Compound  Symmetry  Case  Theory  Remark  Result
Si  -  substitutional Ta dopant, charge 0, spin 1/2, about D2d symmetry, nucleus: Ta with 4 Si at 2.51 Å, part of the defect and with the most spin  PBEsol on HSE06 geometries  -  net spin on the atom (in its Voronoi cell) 0.554 electrons
4H-SiC  P6₃mc  interstitial Co, 4H polytype, charge 0, spin 1/2, about Cs symmetry, nucleus: Si with 4 C at 1.81 to 1.89 Å, 3.79 Å from the atom with the most spin  DFT-HSE06  this charge is never the stable one  net spin on the atom (in its Voronoi cell) 0.005 electrons; net s spin on the atom (in its PAW sphere) 0.003 electrons; net p spin on the atom (in its PAW sphere) 0.005 electrons
alpha-quartz SiO₂  P3₂21  B at the Si position next to Ga at the Si position, charge -1, spin 1/2, about C1 symmetry, nucleus: Si with 4 O at 1.60 to 1.62 Å, 3.56 Å from the atom with the most spin  DD-PBE0 on HSE06 geometries  -  net spin on the atom (in its Voronoi cell) 0.001 electrons
m-HfO₂  -  Al at the Hf position next to a missing O atom, charge 0, spin 1/2, on the O site with 3 Hf at a mean 2.08 Å, about C1 symmetry, nucleus: Hf with 7 O at 2.05 to 2.25 Å, 3.38 Å from the atom with the most spin  r²SCAN on HSE06 geometries  -  net spin on the atom (in its Voronoi cell) 0.007 electrons
beta-Si3N4  P63/m  Al on Si's site next to a vacancy of N, charge +1, spin 1/2, on the N site with 3 Si at a mean 1.73 Å, about Cs symmetry, nucleus: Si with 4 N at 1.72 to 1.76 Å, 2.97 Å from the atom with the most spin, mean of 2 alike  r²SCAN on HSE06 geometries  this charge is never the stable one  net spin on the atom (in its Voronoi cell) 0.003 electrons